Calculated properties

Q: What does r²SCAN+rVV10 give for C26H32N8O6S2 (space group P-1)?
A: The field gradient Vzz (S) is 6.27 ×10²¹ V/m², the field gradient's asymmetry (S) is 0.28, the quadrupole coupling size (S) is 10.5 MHz and the highest NQR line (S) is 5.33 MHz.

Task: estimate the DFT-r2SCAN result for orthorhombic PdCa2BaO5 (space group Immm).
Answer: absorption of a small sphere in water (400 to 700 nm) 5.9 μm²/μm³ and absorption of a small sphere in water (700 to 1350 nm) 3.1 μm²/μm³

Task: estimate the DFT-r2SCAN result for rhombohedral Ag7Pd2Sr3 (space group R-3m).
Answer: unscreened plasma energy of free electrons 4.50 eV, lowest plasmon 8.28 eV, plasmonic quality −ε1/ε2 at 633 nm 1.1, sunlight absorbed by an opaque piece 32 %, daylight through a 10 nm film 48 % and width of hyperbolic range 0.00 eV

Q: What does r²SCAN+rVV10 give for K2MgBr3F (space group Immm)?
A: The mean electron mass is 0.36 electron masses.